DFT results

Within DFT (PBEsol), Co2AgAl (#156) (uniaxially strained by -1% along [1-100]) is found to have a volume per atom of 13.0 Å³/atom.
BiPTe2S (#10) was studied in HSE06+D3(BJ), where its volume per atom equals 26.1 Å³/atom.